Calculated properties

We ran PBEsol on Zr2InAs (R3m) and found that its E_form is -0.70 eV/atom.

When CGeSi6 (Amm2, No. 38) is calculated with MS2 (remark: doubtful: it includes the strain energy of another functional's geometry), the E_form is 0.26 eV/atom.